Computed values

germanium monosulfide, 2D form; DFT-PBEsol; computed minimum direct energy gap 1.358 eV